Ti$_{3}$Co$_{3}$SiGe$_{2}$ (P-6) | DFT-PBEsol (remark: doubtful: it includes the strain energy of another functional's geometry) | enthalpy of mixing ΔH$_{mix}$ from the P-62m end members TiCoGe and TiCoSi: 4.195 meV/atom